Computed values

| formula | symmetry | functional | formation enthalpy [eV per atom] |
|---|---|---|---|
| tetragonal Ti3WNi2 | No. 123 | GGA-PBEsol | -0.26 |
| trigonal Sc3As2S | No. 164 | TM | -1.65 |